When gaseous LaC14H19O in the saturated vapor over solid La2(OtBu)2(C5H5)4 (molecular crystal, space group P21/c, 2 formula units per primitive cell, hypothetical packing copied from the Er analogue) is calculated with PBE0-D4//rev-vdW-DF2 (remark: the same calculation in rev-vdW-DF2 missed its lab check on differences between like compounds; melting and decomposition are ignored; this method overstates metal-organics' vapor pressures, on average over tenfold; a very soft mode may overstate the entropy and pressure), the mole fraction (at the temperature where the vapor pressure is 1 Torr) is 0.019.
We ran r2SCAN-D4//rev-vdW-DF2 on gaseous Cd2(C7H14NS2)4 in the saturated vapor over solid Cd2(C7H14NS2)4 (C7H14NS2 has SMILES CC(C)N(C(=S)[S-])C(C)C) (molecular crystal, space group P21/c, 2 formula units per primitive cell) (remark: the same calculation in rev-vdW-DF2 missed its lab check on differences between like compounds; melting and decomposition are ignored; this method overstates metal-organics' vapor pressures, on average over tenfold) and found that its mole fraction (at the temperature where the vapor pressure is 1 Torr) is 3.6e-05.